We ran r²SCAN on the interface between Cu and CdTe (110) and found that its interfacial energy γ is 1.05 J/m^2.
When a film of Ag (110) on NbTe4 (110) is calculated with r²SCAN+rVV10, the separation work is 1.02 J/m^2, the shortest interfacial contact distance is 2.60 angstrom and the Φ(Ag) − Φ(NbTe4) is 0.238 eV.
When the interface between Mn5Si3 and Ge (001) is calculated with r²SCAN with HSE06 band edges, the Schottky barrier Φn is 0.479 eV and the Schottky barrier Φp is 0.174 eV.
We ran r²SCAN on AuZnAl [F-43m] and found that its atomic volume is 18.1 A^3/atom.